Computed values

Crystal  Space group  Functional  Result
Ta4FeZn  P4/mcc  DFT (r2SCAN)  largest sphere-integrated spin magnetic moment 1.64 μB
MnRh2Te2Se2  C2/m  DFT (r2SCAN)  largest sphere-integrated spin magnetic moment 4.22 μB
Rb3PbMn2Br9  P-3m1  r2SCAN+U+rVV10  largest sphere-integrated spin magnetic moment 4.51 μB
NiRh4Pt5  Pmmm  DFT (r2SCAN)  largest sphere-integrated spin magnetic moment 1.01 μB
Cu2Cr3SbS8  R-3m  DFT (r2SCAN)  largest sphere-integrated spin magnetic moment 2.73 μB
Rb2MnP2S6  P21/c  r2SCAN+rVV10  largest sphere-integrated spin magnetic moment 4.37 μB; E(best non-AM order) − E(best AM order) -7.5 meV per magnetic atom
UCoAl4  P-62m  DFT (r2SCAN)  largest sphere-integrated spin magnetic moment 2.04 μB
FeAl2I8  C2/m  r2SCAN+U+rVV10  largest sphere-integrated spin magnetic moment 3.66 μB
MgHgNpI6  P312  r2SCAN+rVV10  largest sphere-integrated spin magnetic moment 3.24 μB
MnGa2I4Br4  C2/m  r2SCAN+U+rVV10  largest sphere-integrated spin magnetic moment 4.55 μB
K2TlCrCl6  P21/c  r2SCAN+U+rVV10  largest sphere-integrated spin magnetic moment 2.76 μB; E(best non-AM order) − E(best AM order) -0.3 meV per magnetic atom
CoRhSb2  Pnnm  DFT (r2SCAN)  largest sphere-integrated spin magnetic moment 1.01 μB
K3Pa2NpSe6  C2/m  r2SCAN+rVV10  largest sphere-integrated spin magnetic moment 3.80 μB
RbKFe2Br8  P-1  r2SCAN+U+rVV10  largest sphere-integrated spin magnetic moment 3.89 μB
Mg2MnRh3  Cmmm  DFT (r2SCAN)  largest sphere-integrated spin magnetic moment 3.74 μB
Cr2Pd9Ag  P4/mmm  DFT (r2SCAN)  largest sphere-integrated spin magnetic moment 3.36 μB
Rb2BaOs2O7  I4/mmm  DFT (r2SCAN)  largest sphere-integrated spin magnetic moment 1.00 μB
Ti3VZn4  Pmmm  DFT (r2SCAN)  largest sphere-integrated spin magnetic moment 1.75 μB
UPt  Cmcm  DFT (r2SCAN)  largest sphere-integrated spin magnetic moment 2.29 μB
Na2PbUF8  Pmmm  r2SCAN+U  largest sphere-integrated spin magnetic moment 1.68 μB
CaLa2Fe3O9  Pnma  r2SCAN+U  largest sphere-integrated spin magnetic moment 3.90 μB; mean spin-splitting energy over the uppermost 1 eV of the occupied bands 0.016 eV; mean spin-splitting energy over the first 1 eV of the unoccupied bands 0.004 eV; E(best non-AM order) − E(best AM order) 10 meV per magnetic atom
USe2Br2  P-1  r2SCAN+rVV10  largest sphere-integrated spin magnetic moment 2.03 μB
TlNiPuCl6  P-31c  r2SCAN+U  largest sphere-integrated spin magnetic moment 4.72 μB
V2F7  C2/c  r2SCAN+U  largest sphere-integrated spin magnetic moment 1.52 μB; mean spin-splitting energy over the uppermost 1 eV of the occupied bands 0.028 eV; mean spin-splitting energy over the first 1 eV of the unoccupied bands 0.018 eV; E(best non-AM order) − E(best AM order) 0.8 meV per magnetic atom